Crystal	Symmetry	System	Method	Calculated band gap [eV]	experiment
AlCu	P6/mmm, #191	lattice fixed to that of NiAl	r²SCAN	0.00	unstrained AlCu (C2/m): band gap = 0 eV (metallic, no gap)